formula	symmetry	case	functional	remark	result
silicon nitride wet-etch step in which water, aided by H3PO4, cleaves the Si-N bond of the model cluster Si(NH2)(OH)2-NH2 in aqueous solution	-	associative pathway, 3 additional explicit waters, etchant concentration 1 mol/L	LC-ωPBE-D3(BJ)/SMD//B3LYP-D4	this method missed its lab check	relative Gibbs energy of intermediate 3 (adduct, 25 °C, separated reactants = 0) -66.1 kJ mol⁻¹; Gibbs free energy of the fourth transition state (Si-N bond cleavage) relative to the separated reactants at 25 °C -30.3 kJ mol⁻¹; relative Gibbs energy of the post-reaction complex (25 °C, separated reactants as zero) -70.2 kJ mol⁻¹
clean (110) facet of W	-	reaction MoO2Cl2 → MoO2Cl* + Cl* at a full inhibitor layer of butanal (bound by butanal → C4H7O* + ½ H2; 4.0 per nm²), surface cell area 1.48 nm², p = 10 Pa	transition-state theory on r2SCAN+rVV10	not checked against measurements; the product can fall back, so it assumes a further step that takes 1 s; with estimated vibrations	log10 of the net rate per site in s⁻¹ at 250 °C, ignoring competing reactions -2.3; log10 of the net rate per site in s⁻¹ at 400 °C, ignoring competing reactions -4.4; log10 of the net rate per site in s⁻¹ at 550 °C, ignoring competing reactions -6.1
SiO2 (amorphous, ordinary density, from bond switching)	-	one CO2 molecule, static, min.-energy site, 1 cell, d(center–nearest atom) = 2.68 Å in pristine glass, min. contact d(C···O) = 2.73 Å	r2SCAN+rVV10	the glass is a bond-switching model	harmonic wavenumber ν̃ of the 7th highest guest mode in a rigid glass matrix 110 cm-1; harmonic wavenumber ν̃ of the 8th highest guest mode in a rigid glass matrix 90 cm-1; harmonic wavenumber ν̃ of the 9th highest guest mode in a rigid glass matrix 80 cm-1
unimolecular decomposition of SiHBrI2(g) to SiBrI2(g) and H(g)	-	-	PBE0-D3(BJ)//ωB97X-D3(BJ)	not checked against measurements	bond dissociation energy at 0 K 3.38 eV
the reaction Rh(CH2CHCH2)(CO)2* → Rh(CH2CHCH2)(CO)* + CO* on Si-terminated MnP-type RhSi(011) (axes b < a < c)	-	-	harmonic transition-state theory on RPBE//rev-vdW-DF2	-	log10 of the forward rate constant in s⁻¹ at 200 °C 9.4; log10 of the forward rate constant in s⁻¹ at 300 °C 10.1; log10 of the forward rate constant in s⁻¹ at 400 °C 10.6; 300 °C reverse rate constant per site at unit coverages, log10(k/s⁻¹) 5.2; log10 of the probability of reaction per surface impingement from the gas at 300 °C -0.9
4H-silicon carbide	P63mc, No. 186	calcium on the silicon site (Ca_Si), at a cubic (k) Si lattice site, total spin moment 2 μB in the 0 charge state and 1 μB in the -1 charge state	r2SCAN	the spin is unsure	generalized coordinate change ΔQ, charge states 0/-1 1.01 amu^½ Å; maximum ionic displacement between the 0 and -1 charge states 0.10 Å
amorphous HfO2 with 6.7 OH per nm²	-	reaction O-[C5H13O2Si]* + MoO2Cl2 → O-MoOCl2(O[C5H13O2Si])* at a full inhibitor layer of trimethoxy(propyl)silane (bound by Si(nPr)(OMe)3 + H* → SiC5H13O2* + CH4O; 2.5 per nm²), 1.19 nm² cell	rev-vdW-DF2//r2SCAN+rVV10	not checked against measurements; an unconfirmed saddle; one patch of a glass that a learned potential made	apparent barrier (transition state vs. separated reactants) 0.84 eV; E_a from the adsorbed state 1.18 eV
gas-phase dissociation MnMe(CO)2 → Mn(CO)2 + CH3	-	-	B2GP-PLYP-D3(BJ)//ωB97X-D3(BJ)	not checked against measurements; spin-contaminated	bond dissociation energy at 0 K 1.77 eV
initially bare Cu(111), after adsorbing 13.7 Br per nm²	-	0.66 nm² cell	r2SCAN+rVV10	a rebuilt layer, which a real surface needn't reach; this method missed its lab check on level shifts	Φ 6.09 eV; work function change relative to the unmodified surface 1.14 eV
H-covered Si0.5Ge0.5(100)-(2×1) in which both atoms of every dimer carry one H each	-	reaction Si-H* + AsH3 → Si-AsH2* + H2, 1.22 nm² periodic slab model	r2SCAN+rVV10	this method missed its lab check on barriers; one random arrangement of the alloy	E_a from the adsorbed state 2.03 eV; apparent barrier (transition state vs. separated reactants) 1.81 eV
non-crystalline Ga-Zn oxide of metal composition Ga:Zn = 1:1	-	O atom (bonded to 4 Zn; 3.90 Å from the defect) at interstitial H (charge -1; as H on metal; nearest metals Zn at 1.7 Å, Zn at 1.9 Å, Ga at 2.4 Å, Ga at 3.2 Å and Zn at 3.3 Å)	r2SCAN	not checked against measurements; a learned potential made the glass; usually not the lowest form at this charge; without the cell's charged background, about 0.2 eV higher per unit of positive charge; with the core hole its sign may differ	ΔE_B(O 1s, initial state) with respect to the pristine-film O average 0.14 eV; initial-state oxygen 1s core-electron binding energy minus that of the same atom without the defect 0.02 eV
gas-phase reaction RuO4 + Si(NH2)4 → RuO3(NHSi(NH2)3)(OH)	-	second reactant: a molecular model of an amino group; surface modeled: silicon nitride	transition-state theory with Eckart tunneling on PW6B95-D3(BJ)//ωB97X-D3(BJ)	not checked against measurements; spin-contaminated; part of the path wasn't followed, so the barrier may be higher	log10(k_∞/cm³ molecule⁻¹ s⁻¹) at 100 °C -30.5; log10(k_∞/cm³ molecule⁻¹ s⁻¹) at 200 °C -27.0; log10(k_∞/cm³ molecule⁻¹ s⁻¹) at 300 °C -24.7; log10(k_∞/cm³ molecule⁻¹ s⁻¹) at 400 °C -23.0
gas-phase reaction CoCp(CO) + C6H5OH → CoH(OC6H5)Cp(CO)	-	second reactant: a molecular model of a phenolic hydroxyl; surface modeled: an oxidised carbon mask, or a resist	transition-state theory with Eckart tunneling on PW6B95-D3(BJ)//ωB97X-D3(BJ)	not checked against measurements; needs a change of spin, so may be far slower	decadic logarithm of the infinite-pressure rate coefficient in cm³ s⁻¹ molecule⁻¹ for the singlet route at 100 °C -30.0; decadic logarithm of the infinite-pressure rate coefficient in cm³ s⁻¹ molecule⁻¹ for the singlet route at 200 °C -27.2; decadic logarithm of the infinite-pressure rate coefficient in cm³ s⁻¹ molecule⁻¹ for the singlet route at 300 °C -25.4; decadic logarithm of the infinite-pressure rate coefficient in cm³ s⁻¹ molecule⁻¹ for the singlet route at 400 °C -24.0
P21/c ZrO2	-	+1% biaxial strain relative to the polar phase's (011) plane, lowest-energy orientation for this phase	r2SCAN+rVV10	not checked against measurements	average clamped static dielectric constant 21.6; static permittivity normal to the film (at fixed strain, with its long axis in the film's plane and its twofold axis at about 45° to the film's normal) 23.7; tr(ε_∞)/3 4.96; lowest principal low-frequency permittivity at constant strain, electronic plus ionic 17.0; intermediate principal value of the clamped static dielectric tensor 23.7; maximum principal value of the clamped static dielectric tensor (constant strain) 24.2
gaseous CuCp(OH)⁻	-	singlet, rearranged, anion of: (cyclopentadienyl)(hydroxo)copper	ωB97X-D3(BJ)	-	Hirshfeld charge on Cu 0.28 e
anatase (titanium dioxide)	-	nitrogen on the oxygen site (N_O)	r2SCAN with HSE06 band edges	an unsure finite-size correction; the host's gap is unsure; this method missed its lab check	charge-state transition level (5+/4+) referenced to the VBM 1.68 eV; charge-state transition level (5+/4+) under the CBM 1.96 eV
atomic H adsorbed on Ni/Si-terminated NiSi(010) (axes b < a < c)	-	-	optB88-vdW//rev-vdW-DF2	the same calculation in rev-vdW-DF2 missed its lab check	reaction energy of formation from gaseous H2 -0.45 eV
amorphous WO3 with an OH density of 4.1 nm⁻², as a model of native W oxide	-	reaction Ru(PhEt)(Et-chd) → Ru(PhEt)* + Et-chd (Ru(PhEt)(Et-chd) = (1-ethyl-1,4-cyclohexadiene)(ethylbenzene)ruthenium), 1.46 nm² periodic slab model	rev-vdW-DF2//r2SCAN+rVV10	r2SCAN+rVV10 missed its lab check on barriers; a lower path may exist; from a constrained structure, not a true saddle; may be too low, as electrons probably enter the slab's coarsely sampled conduction band; one patch of a glass that a learned potential made	apparent barrier (transition state vs. separated reactants) 0.06 eV
gas-phase dissociation triaz⁺ → (CH3)2CHNNN + iPr⁺	-	parent molecule: the neutral radical of the 1,3-diisopropyltriazenido ligand	ωB97M-V//ωB97X-D3(BJ)	not checked against measurements	0 K dissociation energy 1.35 eV
adsorbed Mo(CH3C(O)CHC(CH2)O) on Mo(111)	-	-	optB88-vdW//rev-vdW-DF2	the same calculation in rev-vdW-DF2 missed its lab check	reaction energy to form it from solid molybdenum and gaseous CH4, H2O and H2 2.44 eV
tungsten cluster (n = 6) on a bare alpha-phase Al2O3(0001) substrate	-	most stable configuration found, no reaction with the surface	r2SCAN+rVV10	this method missed its lab check	cluster binding energy per atom vs. separated adatoms on the surface (positive = bound) 3.14 eV; single-atom removal energy, referenced to an isolated adatom on the surface 4.09 eV; E_form per atom (vs. bulk metal) 2.97 eV; binding energy per atom relative to free atoms (positive = bound) 5.39 eV; E_frag (4 + 2 atoms, fragments adsorbed) 4.96 eV; E_frag (3 + 3 atoms, fragments adsorbed) 5.00 eV
reaction TaHCl(g) + e⁻ → TaCl⁺(g) + H⁻(g) + e⁻	-	-	PBE0-D3(BJ)//ωB97X-D3(BJ)	not checked against measurements; a ground state's spin is unsure	thermochemical threshold E_th(0 K) 9.70 eV
cubic diamond (carbon)	-	substitutional hydrogen impurity (H_C), neutral charge state, spin S = 1/2, off-site relaxation of hydrogen, concentration 1x10^20 cm^-3	HSE06 (partly with r2SCAN force constants) + T-matrix and Boltzmann transport	the same calculation in r2SCAN missed its lab check; leaves out scattering by the defect's spin or reorientation; from a small supercell, whose images affect the defect strongly	mean phonon-defect scattering rate at 4 THz (mass perturbation only) 0.032 ns⁻¹; mean phonon-defect scattering rate at 6 THz (mass perturbation only) 0.16 ns⁻¹; mean phonon-defect scattering rate at 8 THz (mass perturbation only) 0.49 ns⁻¹; mean phonon-defect scattering rate at 12 THz (mass perturbation only) 2.3 ns⁻¹; mean phonon-defect scattering rate at 16 THz (mass perturbation only) 7.8 ns⁻¹; mean phonon-defect scattering rate at 24 THz (mass perturbation only) 37 ns⁻¹
3C-SiC (space group F-43m) with 0.926% of the Si atoms replaced by Bi (4.5×10²⁰ cm⁻³)	-	periodically repeated neutral dopants, lattice constants fixed at the undoped r2SCAN values, no SOC	TASK on r2SCAN geometries	not checked against measurements	E_F − E_C 0.321 eV